{"formula": "tetragonal InZnSr4", "sg": "P4/mmm", "case": "(110) face, t_film = 5.6 Å", "xc": "r2SCAN", "surface energy [J/m²]": 0.46}
{"formula": "hexagonal InY3N2", "sg": "P6_3/mmc", "case": "neutral yttrium interstitial, supercell of 36 atoms", "xc": "r2SCAN", "largest shift of a host atom [Å]": 0.811}
{"formula": "monoclinic ordered Ga0.4Al0.6P", "sg": "C2", "case": "(100) face, t_film = 4.3 Å", "xc": "HSE06", "surface energy [J/m²]": 1.19}
{"formula": "tetragonal Cu2CaGeSe4", "sg": "I-42m", "xc": "r2SCAN", "calculated band gap [eV]": 0.98}
{"formula": "hexagonal VCaGe3", "sg": "P6_3/mmc", "xc": "r2SCAN", "volume [Å³ per atom]": 18.6}
{"formula": "tetragonal Zr2ScMgC", "sg": "P4/mmm", "case": "nitrogen substitutional on carbon, 1 out of 6", "xc": "r2SCAN", "lattice constant a [Å]": 4.593, "lattice constant c [Å]": 4.557, "mean distance from the doped site to its 6 nearest neighbours [Å]": 2.278, "change in volume per atom [%]": -0.976}
{"formula": "Rb2Li4Br5Cl", "sg": "C2", "xc": "PET-OMAD-S+D3(BJ) (machine-learned potential)", "volume [Å³ per atom]": 24.4}
{"formula": "Ag2ZnSnS4", "sg": "I-42m", "case": "Nb substituting for Sn, 1 in 4", "xc": "r2SCAN+rVV10", "net spin moment of the cell [μB]": 0.927, "largest spin moment on one atom [μB]": 0.588}